DFT results

| crystal | space group | method | magnetic moment [μB/atom] |
|---|---|---|---|
| Y2RuCo3 | #166 | PBEsol+SOC | 0.47 |